DFT results

With PBEsol, we obtain for Hf3ZrRh4Cu4Zn4 in I222 an average volume per atom of 15 Å3/atom.

Calculations on Na2CdSTe in P3m1 with WC (remark: doubtful: it includes the strain energy of another functional's geometry) yield a ΔHf of -0.8 eV per atom.